First-principles data

According to r²SCAN on HSE06 geometries, Y on Al's site next to a vacancy of Al in wurtzite AlN (P63mc) (charge -2, spin 1/2, about Cs symmetry, nucleus: N with 3 Al at 1.80 to 1.82 Å, 3.44 Å from the atom with the most spin, mean of 2 alike) has a quadrupole coupling eQVzz/h of ¹⁴N of -0.58 MHz and a net spin on the atom (in its Voronoi cell) of 0.022 electrons.
At the ωB97M-V/SMD//B3LYP-D4 level, the Si-H bond of Si(SiH3)F2-H, a cluster model of Si, cleaved in water by HF2⁻ with NH4⁺ (with 3 extra water molecules treated explicitly, 1 mol L⁻¹ preassembled etchant, via an associative pathway) (remark: this method missed its lab check; no saddle was found, so a constrained structure stands in for it) shows an electronic energy of the first transition state relative to the separated reactants (Si-F forms) of -17.5 kJ/mol.